Computed values

crystal & space group & system & functional & product ρλ of resistivity and mean free path (constant mean free path) [×10⁻¹⁶ Ω m²] \\
\hline
MoAl12 & No. 204 & r2SCAN structure & LAK & 22.0 \\